Simulation summary

tetragonal NbOCl₃ in P4̄2₁m, at 300 K by r2SCAN+rVV10 → lattice thermal conductivity (kL) 1.9 W/(m·K), lattice thermal conductivity κl in the absence of isotopic disorder 1.9 W/(m·K), polycrystalline lattice thermal conductivity (100 nm grain size) 1.7 W/(m·K), phonon thermal diffusivity Dph 1.2 mm²/s, isochoric heat capacity per unit volume 1.58 MJ/(m³ K), specific-heat-weighted anharmonic phonon linewidth in percent of frequency 3.7
SrB4O7 in Pmn21, at 600 K by DFT (r2SCAN) → lattice thermal conductivity (kL) 6.8 W/(m·K), lattice thermal conductivity κl in the absence of isotopic disorder 7.0 W/(m·K), polycrystalline lattice thermal conductivity (100 nm grain size) 5.3 W/(m·K), phonon thermal diffusivity Dph 1.7 mm²/s, isochoric heat capacity per unit volume 3.95 MJ/(m³ K), specific-heat-weighted anharmonic phonon linewidth in percent of frequency 1.8
rhombohedral Ba₂NdSbO₆ in R3̄, at 300 K by DFT (r2SCAN) → lattice thermal conductivity (kL) 1.4 W/(m·K), lattice thermal conductivity κl in the absence of isotopic disorder 1.4 W/(m·K), polycrystalline lattice thermal conductivity (100 nm grain size) 1.4 W/(m·K), phonon thermal diffusivity Dph 0.65 mm²/s, isochoric heat capacity per unit volume 2.17 MJ/(m³ K), specific-heat-weighted anharmonic phonon linewidth in percent of frequency 4.5
orthorhombic Ba₂HgS₃ in Pnma, at 300 K by r2SCAN+rVV10 → κL along a 1.2 W/(m·K), b-axis lattice thermal conductivity 1.7 W/(m·K), LTC along the c-axis 1.1 W/(m·K)
orthorhombic La₂PtO₄ in Cmce, at 300 K by DFT (r2SCAN) → lattice thermal conductivity (kL) 8.0 W/(m·K), lattice thermal conductivity κl in the absence of isotopic disorder 8.0 W/(m·K), polycrystalline lattice thermal conductivity (100 nm grain size) 5.7 W/(m·K), phonon thermal diffusivity Dph 3.5 mm²/s, isochoric heat capacity per unit volume 2.28 MJ/(m³ K), specific-heat-weighted anharmonic phonon linewidth in percent of frequency 3.1
orthorhombic MnTi₂SbO₈ in Cmmm, at 600 K by r2SCAN+U → lattice thermal conductivity (kL) 5.1 W/(m·K), lattice thermal conductivity κl in the absence of isotopic disorder 5.1 W/(m·K), polycrystalline lattice thermal conductivity (100 nm grain size) 4.4 W/(m·K), phonon thermal diffusivity Dph 1.5 mm²/s, isochoric heat capacity per unit volume 3.50 MJ/(m³ K), specific-heat-weighted anharmonic phonon linewidth in percent of frequency 6.1
tetragonal Ga₂TeSe₄ in I4/m, at 600 K by r2SCAN+rVV10 → κL along a 1.9 W/(m·K), b-axis lattice thermal conductivity 1.9 W/(m·K), LTC along the c-axis 3.0 W/(m·K)
CaBiO3 in R3, at 600 K by DFT (r2SCAN) → κL along a 2.2 W/(m·K), b-axis lattice thermal conductivity 2.2 W/(m·K), LTC along the c-axis 1.8 W/(m·K)